First-principles data

Calculations on the HoTl(111) [Pm-3m]/Pt2Si(101) [I4/mmm] interface with r2SCAN+rVV10 yield an interface separation energy of 3.07 J/m², a shortest nearest-neighbour distance across the interface of 2.56 Å and a contact potential difference of -2.03 eV.
Calculations on Ta3AlC2 in P63/mmc, #194 (partner: Ru(0001)) with GGA-PBEsol yield a PBEsol work of adhesion Wad of the interface with Ru(0001) of 5.49 J/m² and a ratio of work of adhesion to work of cohesion for the interface with Ru(0001) (DFT-PBEsol) of 0.92.
With r2SCAN+rVV10 with HSE06 band edges, we obtain for P63mc BeO(11-20) on F-43m BP(100), fit 2 a VBO (film − the substrate) of -4.42 eV and a CBO (film − the substrate) of 3.22 eV.
With r2SCAN+rVV10, we obtain for the ZrS2(0001) [P-3m1]/CaMg2N2(0001) [P-3m1] interface an interface separation energy of 0.883 J/m², a shortest nearest-neighbour distance across the interface of 2.97 Å and an interface dipole (ID) of 2.23 eV.
With r2SCAN+rVV10, we obtain for the Sb(0001)–TaN-terminated ε-TaN-structured TaN(0001) interface a work of interfacial separation per unit area of 0.670 J/m², a work of adhesion (lesser of the work of separation and twice the metal surface energy) of 0.601 J/m², a contact angle of 0 degrees and an interlayer distance at the interface of 2.77 Å.
With r²SCAN, we obtain for Ti6AlGe in P-6m2, #187 a rigidity modulus of 39 GPa and an E of 105 GPa.
Calculations on Ge2As2Te5(0001) [P-3m1] grown on BaAl2O4(0001) [P6322] with r2SCAN+rVV10 with HSE06 band edges yield a VBO (film − the substrate) of 2.31 eV and a CBO (film − the substrate) of -2.88 eV.
Calculations on PbSe(100) [Fm-3m] grown on Ca4P2O(001) [I4/mmm] with r2SCAN+rVV10 with HSE06 band edges yield a VBO (film − the substrate) of 0.776 eV and a CBO (film − the substrate) of -0.949 eV.
Calculations on YGa2(0001) [P6/mmm] on Ge2As2Te5(0001) [P-3m1], fit 2 with r2SCAN+rVV10 with HSE06 band edges (remark: this method failed a lab check: a barrier's change between two metals on one substrate) yield a Schottky barrier height for electrons of -0.160 eV and a Schottky barrier height for holes of 0.611 eV.
Calculations on a-Ge0.9Zr0.1O2/GaN with r2SCAN with hybrid band edges (remark: a learned potential made the glass; this method failed a lab check: barrier for electrons) yield a ΔEc (insulator minus the semiconductor) of 1.38 eV.
Calculations on CaSnO3(01-12) [R-3] grown on CuInS2(101) [I-42d] with r2SCAN+rVV10 with HSE06 band edges yield a VBO (film − the substrate) of -2.61 eV and a CBO (film − the substrate) of 1.00 eV.
With r2SCAN+rVV10, we obtain for P63/mmc RhTe(10-11) on Pnma SrZnO2(100), fit 2 (remark: this method failed a lab check: work of separation) an interface separation energy of 1.06 J/m².
Calculations on the PbW/a-ZrO2 interface with r2SCAN with HSE06 band edges (remark: a learned potential made the glass; doubtful) yield a Schottky barrier height for holes of 3.70 eV.
Calculations on SrBi2O4(100) [C2/m] grown on PbBrF(001) [P4/nmm] with r2SCAN+rVV10 with HSE06 band edges yield a VBO (film − the substrate) of 2.10 eV and a CBO (film − the substrate) of 2.37 eV.
Calculations on the La(0001) [P63/mmc]/CuS(0001) [P63/mmc] interface with r2SCAN+rVV10 yield an interface separation energy of 4.56 J/m², a shortest nearest-neighbour distance across the interface of 2.83 Å and a contact potential difference of -0.378 eV.
With r2SCAN+rVV10, we obtain for I-42m Cu2CdSnS4(001) on F-43m GaAs(100) an interface separation energy of 1.21 J/m², a shortest nearest-neighbour distance across the interface of 2.34 Å and an interface dipole (ID) of -0.451 eV.
Calculations on RbLaO2(10-14) [R-3m] grown on GaP(100) [F-43m], fit 2 with r2SCAN+rVV10 with HSE06 band edges yield a VBO (film − the substrate) of -2.49 eV and a CBO (film − the substrate) of 0.0476 eV.
With r2SCAN+rVV10, we obtain for the Fe(100) [Im-3m]/BaTiO3(100) [Amm2] interface a shortest nearest-neighbour distance across the interface of 1.90 Å and an interface dipole (ID) of -1.14 eV.
With r2SCAN+rVV10, we obtain for the SrMoO4(112) [I41/a]/RbTmO2(10-14) [R-3m] interface an interface separation energy of 0.865 J/m², a shortest nearest-neighbour distance across the interface of 2.50 Å and an interface dipole (ID) of 2.06 eV.
With r2SCAN+rVV10, we obtain for Fm-3m Pd(100) on P4mm BaTiO3(100) (remark: this method failed a lab check: work of separation) an interface separation energy of 1.90 J/m².
Calculations on CaAuIn in Pnma, #62 with r²SCAN yield a bulk modulus K of 65 GPa.
Calculations on the MoO3(100) [Pnma]/Zr2N2S(0001) [P63/mmc] interface with r2SCAN+rVV10 yield an interface separation energy of 0.435 J/m², a shortest nearest-neighbour distance across the interface of 2.26 Å and an interface dipole (ID) of 1.46 eV.
With r2SCAN+rVV10, we obtain for I4/m Nb5Se4(100) on R-3c RhF3(10-14) a shortest nearest-neighbour distance across the interface of 2.02 Å and an interface dipole (ID) of -4.78 eV.
Calculations on the Nb3Te(111) [Pm-3n]/TaIrTe4(001) [Pmn21] interface with r2SCAN+rVV10 yield an interface separation energy of 1.63 J/m², a shortest nearest-neighbour distance across the interface of 2.78 Å and a contact potential difference of -0.927 eV.